DFT results

Formula	Space group	Functional	Calculated spin-orbit-corrected G0W0 minimum direct gap [eV]	Calculated direct QP gap minus fundamental QP gap (G_0W_0, SOC included) [eV]
PdSnSe₃	C2/m, no. 12	G0W0 from r2SCAN (with r2SCAN's spin-orbit coupling added)	1.77	0.23
Rb₄In₂S₅	P1̄, no. 2	G0W0 from r2SCAN (with r2SCAN's spin-orbit coupling added)	3.99	0.00